First-principles data

Formula & Space group & System & Functional & Remark & Result \\
\hline
W(CO)6 adsorbed on hydroxylated hexagonal La2O3(0001), with 10.0 OH per nm² & - & coverage 0.83 per nm², intact & rev-vdW-DF2//r2SCAN+rVV10 & not checked against measurements; one of several forms of this termination; the surface is metastable, as it has a lower form; a bond of the surface opens & adsorption energy (negative if bound) -1.24 eV \\
Si(100)-2×1:H, with a single H on every dimer atom & - & reaction Si2H6 → SiH2(SiH3)* + H* (opening one of the surface's Si-Si bonds), 1.18 nm² surface unit cell, gas-phase pressure of 10 Pa & transition-state theory on r2SCAN+rVV10 & this method missed its lab check on sticking probabilities; with estimated vibrations & log10 of the net rate per site in s⁻¹, ignoring competing reactions (150 °C) -22.4; log10 of the net rate per site in s⁻¹, ignoring competing reactions (250 °C) -17.8; log10 of the net rate per site in s⁻¹, ignoring competing reactions (350 °C) -14.7; log10 of the net rate per site in s⁻¹, ignoring competing reactions (450 °C) -12.4 \\
gaseous GeF(dmamp) & - & name: (1-dimethylamino-2-methyl-2-propoxo)fluorogermanium & B2GP-PLYP-D3(BJ)//ωB97X-D3(BJ) & not checked against measurements; the ion is at best metastable; a dipole-bound anion wouldn't show in this basis & adiabatic electron affinity (the anion is rearranged) -0.24 eV \\
a-InGaZnO4 & - & O atom (bonded to 1 In and 2 Ga; 2.61 Å from the defect) at an O vacancy holding two H (charge +2; as one H on metal and a hydroxyl; the missing O was bonded to 2 In, 1 Ga and 1 Zn; nearest metals In at 2.0 Å, Zn at 2.1 Å, Ga at 2.3 Å, In at 2.8 Å and Zn at 3.2 Å) & DFT (r2SCAN) & not checked against measurements; a learned potential made the glass; without the cell's charged background, about 0.2 eV higher per unit of positive charge; with the core hole its sign may differ & initial-state O 1s binding-energy shift (relative to its element's mean in the defect-free film) -0.14 eV; initial-state O 1s binding-energy shift (relative to the same atom without the defect) 0.41 eV \\
Al2Pd & Fm-3m, #225 & - & PBEsol + Boltzmann transport with electron-phonon scattering & the same calculation in r2SCAN missed its lab check & phonon-limited resistivity at 295 K 6.00 μΩ cm; electron mean free path at 295 K, as ρλ over the phonon-limited resistivity 13.0 nm \\
4H-silicon carbide & - & Ga_{Si}, 4H polytype, charge 0, spin 1/2, on the hexagonal site of Si, about C1 symmetry, nucleus: Ga with 4 C at 1.98 to 2.06 Å, part of the defect, 2.06 Å from the atom with the most spin & hybrid DFT (HSE06) & the isotropic part lacks core polarization & principal ⁶⁹Ga hyperfine value (smallest in size) -77.2 MHz; principal ⁶⁹Ga hyperfine value (middle in size) -151 MHz; principal ⁶⁹Ga hyperfine value (largest in size) -152 MHz \\
cleavage of the Si–H bond in Si(SiH3)2(OH)-H (Si cluster model) by aqueous OH⁻ & - & 3 additional explicit H₂O, etchant at 1 mol L⁻¹, associative reaction path & B3LYP-D4/C-PCM & this method missed its lab check & Gibbs energy rise at 25 °C (between the two points that set ωB97M-V's barrier) 66.4 kJ/mol \\
amorphous 3:2:1 indium-gallium-zinc oxide & - & O atom (bonded to 2 In and 1 Ga; to 3 In and 1 Ga without the defect; 2.27 Å from the defect) at an O vacancy (charge +2; the missing O was bonded to 2 In and 2 Ga; nearest metals In at 2.2 Å, Ga at 2.2 Å, Ga at 2.3 Å, In at 2.4 Å and In at 3.0 Å) & DFT (r2SCAN) & such values missed their lab check; a learned potential made the glass; includes a lasting rearrangement of the glass & quadrupole coupling C_Q of ¹⁷O 3.99 MHz; field-gradient asymmetry η 0.55 \\